Within r2SCAN+rVV10, SF6 adsorbed on bare Si0.5Ge0.5(100), with buckled dimers (p(2×2)) (coverage 0.82 per nm², intact) (remark: one random arrangement of the alloy; at best metastable, as a reacted form is lower in r2SCAN+rVV10) is found to have a surface deformation energy of 0.00 eV, an E_def(adsorbate) of 0.00 eV, an E_int between the deformed adsorbate and surface of -0.27 eV and a nonlocal correlation contribution to the adsorption energy (dispersion) of -0.20 eV.
ZrCl4 at the mono-Cl-terminated Ge(111) surface, one Cl per topmost Ge (not dissociated, surface concentration 0.80E14 cm-2) was studied in r2SCAN+rVV10, where its surface deformation energy equals 0.00 eV, its E_def(adsorbate) equals 0.00 eV, its E_int between the deformed adsorbate and surface equals -0.33 eV, its nonlocal correlation contribution to the adsorption energy (dispersion) equals -0.24 eV, its ΔZPVE upon adsorption equals 0.01 eV and its ω_max of the adsorbate (harmonic) equals 425 1/cm.
Zr(NEtMe)4 adsorbed on GaN(0001), with NH2 on three in four of the top Ga atoms and NH3 on the rest (not dissociated, surface concentration 0.95E14 cm-2) was studied in r2SCAN+rVV10 (remark: the slab has an unscreened polarization field), where its surface deformation energy equals 0.01 eV, its E_def(adsorbate) equals 0.11 eV, its E_int between the deformed adsorbate and surface equals -0.98 eV and its nonlocal correlation contribution to the adsorption energy (dispersion) equals -0.73 eV.
Mo(C6H6)2 adsorbed on silicon (100)-(2×1) with one OH and one H on every dimer, the OH groups lined up on the same side of the row (not dissociated, surface concentration 0.85E14 cm-2) was studied in r2SCAN+rVV10 (remark: the surface is metastable, as it has a lower form), where its surface deformation energy equals 0.20 eV, its E_def(adsorbate) equals 0.07 eV and its E_int between the deformed adsorbate and surface equals -1.15 eV.
Within r2SCAN+rVV10, O2 on clean Re(0001) (not dissociated, surface concentration 0.95E14 cm-2) (remark: at best metastable, as a reacted form is lower in r2SCAN+rVV10) is found to have a surface deformation energy of 0.93 eV, an E_def(adsorbate) of 0.11 eV, an E_int between the deformed adsorbate and surface of -2.11 eV, a nonlocal correlation contribution to the adsorption energy (dispersion) of -0.10 eV, a ΔZPVE upon adsorption of 0.06 eV and an ω_max of the adsorbate (harmonic) of 1330 1/cm.
SiH2Cl2 adsorbed on bare Nb(110) (coverage 0.81 per nm², intact) was studied in r2SCAN+rVV10 (remark: at best metastable, as a reacted form is lower in r2SCAN+rVV10), where its surface deformation energy equals 0.40 eV, its E_def(adsorbate) equals 2.51 eV, its E_int between the deformed adsorbate and surface equals -5.29 eV, its nonlocal correlation contribution to the adsorption energy (dispersion) equals -0.41 eV, its ΔZPVE upon adsorption equals -0.04 eV and its ω_max of the adsorbate (harmonic) equals 1416 1/cm.
aniline adsorbed on hydroxylated α-Al2O3(1-102), with 4.1 terminal OH and 4.1 bridging OH per nm² (not dissociated, surface concentration 0.82E14 cm-2) was studied in r2SCAN+rVV10, where its surface deformation energy equals 0.59 eV, its E_def(adsorbate) equals 0.06 eV, its E_int between the deformed adsorbate and surface equals -2.71 eV and its nonlocal correlation contribution to the adsorption energy (dispersion) equals -0.43 eV.
Within r2SCAN+rVV10, HNMe2 on bare TaC(100) (not dissociated, surface concentration 0.78E14 cm-2) is found to have a surface deformation energy of 0.12 eV, an E_def(adsorbate) of 0.03 eV, an E_int between the deformed adsorbate and surface of -1.57 eV and a nonlocal correlation contribution to the adsorption energy (dispersion) of -0.35 eV.
O3 on the (101) surface of α-cristobalite SiO2 carrying 4.9 OCH3 groups per nm² (not dissociated, surface concentration 0.61E14 cm-2) was studied in r2SCAN+rVV10 (remark: at best metastable, as a reacted form is lower in r2SCAN+rVV10), where its surface deformation energy equals 0.07 eV, its E_def(adsorbate) equals 0.00 eV, its E_int between the deformed adsorbate and surface equals -0.34 eV, its nonlocal correlation contribution to the adsorption energy (dispersion) equals -0.19 eV, its ΔZPVE upon adsorption equals 0.04 eV and its ω_max of the adsorbate (harmonic) equals 1204 1/cm.
Within r2SCAN+rVV10, acetic acid adsorbed on bare amorphous HfO2 (not dissociated, surface concentration 0.84E14 cm-2) (remark: one small patch, and a learned potential made the glass; at best metastable, as a reacted form is lower in r2SCAN+rVV10) is found to have a surface deformation energy of 0.35 eV, an E_def(adsorbate) of 0.21 eV, an E_int between the deformed adsorbate and surface of -2.55 eV and a nonlocal correlation contribution to the adsorption energy (dispersion) of -0.41 eV.
Within r2SCAN+rVV10, O2* on rutile GeO2(110) fluorinated with 5.6 on-top and 5.6 bridging F per nm² (not dissociated, surface concentration 0.93E14 cm-2) is found to have a surface deformation energy of 0.00 eV, an E_def(adsorbate) of 0.00 eV, an E_int between the deformed adsorbate and surface of -0.13 eV, a nonlocal correlation contribution to the adsorption energy (dispersion) of -0.09 eV, a ΔZPVE upon adsorption of 0.02 eV and an ω_max of the adsorbate (harmonic) of 1629 1/cm.
Within r2SCAN+rVV10, CO on clean diamond(100) with an (2×1) reconstruction of unbuckled dimers (not dissociated, surface concentration 0.99E14 cm-2) (remark: a lower magnetic state wasn't used) is found to have a surface deformation energy of 1.11 eV, an E_def(adsorbate) of 0.17 eV, an E_int between the deformed adsorbate and surface of -2.77 eV, a nonlocal correlation contribution to the adsorption energy (dispersion) of -0.15 eV, a ΔZPVE upon adsorption of 0.12 eV and an ω_max of the adsorbate (harmonic) of 1907 1/cm.